Calculated properties

1. gas-phase reaction TiCpH3 → TiCpH2 + H: PBE0-D3(BJ) (remark: not checked against measurements) ΔS of reaction at T = 298 K and p = 1 bar 117 J/(mol K)